Computed values

HISS run on Cu2 Si1(10-10) in P-62m, film thickness 4.0 Å finished: calculated band gap = 0.0 eV
PBEsol+D3 run on Ag1 F2 Rb1(11-20) in R-3m, film thickness 12.3 Å finished: calculated band gap = 2.6 eV
HSE12 run on As1 P3 in Pm, two-dimensional structure, 2L finished: calculated band gap = 2.1 eV
HSE12s run on NiTa2O6 (nickel tantalate) in P4_2/mnm, (100) face, film thickness 7.1 Å finished: calculated band gap = 4.4 eV
DFT-HSE06 run on Ge1 Ir1 Mn1 Ru1(110) in F-43m, film thickness 6.3 Å finished: calculated band gap = 0.0 eV
DFT-HSE06 run on Ir5ZnAl4 in P4/mmm, (110) surface, 8.4 Å film finished: calculated band gap = 0.0 eV
DFT-HSE06 run on Ag1 Ca4 Pt3 in R-3m finished: calculated band gap = 0.0 eV
DFT-r2SCAN run on Au3 Ca6 Cu1 Pd2 in Cmmm finished: calculated band gap = 0.0 eV